DFT results

With r2SCAN+U, we obtain for V7TiBa24O40 (space group I-4m2, #119) a density of 5.73 g/cm³ and a formation energy ΔEcp relative to the most competing phases of 3 meV atom⁻¹.

Calculations on Sc6BiSe5 (space group C2/m, #12) with r2SCAN+rVV10 yield a K0 of 85 GPa.

Calculations on InMgCuTe3 (space group P-4, #81) with r²SCAN yield a shear elastic modulus of 18 GPa and a tensile modulus of 48 GPa.

With r²SCAN, we obtain for interstitial N in CoAl2 (space group Fd-3m) an interstitial nitrogen binding energy of 0.46 eV, a relaxation volume Ω_rel of an interstitial nitrogen atom of 10.0 Å^3 and a total magnetic moment of the cell with one extra N atom relative to the pristine cell of 0.60 μB.

With r²SCAN, we obtain for CuIr4B3(016) (space group Pmmm, #47) a work function Φ of 5.40 eV.

Calculations on AlTa4Ge (space group I422, #97) (face: (1 1 0)) with a learned potential, on slabs that it relaxed and DFT didn't yield a weighted surface energy ⟨γ⟩ from the Wulff construction (slabs optimised with an ML potential, not with DFT) of 2.73 J m⁻², a percentage area of the dominant form in the equilibrium habit, from slabs optimised with a machine-learned interatomic potential and not DFT of 38 %, a Wulff shape flatness (MLIP-relaxed slabs, no DFT relaxation) of 1.11, an elongation of the Wulff construction from slabs optimized with a machine learning interatomic potential but not with DFT of 1, an equilibrium morphology sphericity (slabs optimised by ML potential, not by DFT) of 0.97 and an area fraction of {110} facets in the Wulff shape (MLIP-relaxed slabs, no DFT relaxation) of 0.00 %.

Calculations on ZnLi2GeTe4(100) (space group I-4, #82) with r²SCAN yield a H2 adsorption energy ΔE_ads in the molecular state from r2SCAN of -0.22 eV.

With r²SCAN, we obtain for Hf2Er2O7 (space group Fd-3m, #227) a density of 9.51 g/cm³ and a formation energy ΔEcp relative to the most competing phases of 61 meV atom⁻¹.

With a calculation of effective masses (r2SCAN on HSE06's structure, without spin-orbit coupling), we obtain for Al2GaN3 (space group Cm, #8) an energy separation to the next band at the valence band maximum of 0.04 eV.

With r2SCAN+rVV10, we obtain for Ga2BiP (space group I-42d) a ΔHf of -0.20 eV per atom.

Calculations on Zr2Fe3Si (space group P63/mmc) with r2SCAN, with faces that a learned potential relaxed and DFT didn't yield a formation energy of a 5 nm nanoparticle from MLIP-relaxed slabs (no DFT relaxation) of -0.160 eV per atom.

With r²SCAN, we obtain for AuRhNb6 (space group Pm-3, #200) a calculated bandgap energy of 0.00 eV.